DFT results

Crystal & Space group & System & Theory & Result \\
\hline
Cd$_2$LaRh & Cmcm, orthorhombic & +3% uniaxial strain along [010] & LDA & DOS within ~0.2 eV of E$_F$ 0.580 states/eV per atom \\
YNiMn & Pmma, orthorhombic & - & LDA & DOS within ~0.2 eV of E$_F$ 1.211 states/eV per atom \\
MnPtNi$_4$ & C2/m, monoclinic & - & GGA-PBEsol & DOS within ~0.2 eV of E$_F$ 1.297 states/eV per atom; DOS spin polarization near E$_F$ -3.24 %; maximum local spin moment 3.150 μB \\
Nb8Tl & I4/mmm & - & r2SCAN+SOC & DOS within ~0.2 eV of E$_F$ 0.989 states/eV per atom \\
Zn$_2$InSb$_2$ & I4/mmm, tetragonal & - & WC & DOS within ~0.2 eV of E$_F$ 0.328 states/eV per atom \\
Ru$_4$Cu & I4/m, tetragonal & +1.8% shear strain between [100] and [001] & r²SCAN & DOS within ~0.2 eV of E$_F$ 1.212 states/eV per atom; E$_{strain}$ 2.303 meV per atom; τ 3.061 GPa \\
MgZrCo$_2$ & Fm-3m, cubic & - & LDA & DOS within ~0.2 eV of E$_F$ 0.410 states/eV per atom; ⟨v$_F$⟩ 3.598 10⁵ m/s \\
SrIr$_2$B$_2$ & Fddd, orthorhombic & +4.5% biaxial strain in the (001) plane & r²SCAN & DOS within ~0.2 eV of E$_F$ 0.228 states/eV per atom; E$_{strain}$ 46.04 meV per atom; average in-plane stress (σ$_{xx}$ + σ$_{yy}$)/2 (tensile > 0) 10.13 GPa \\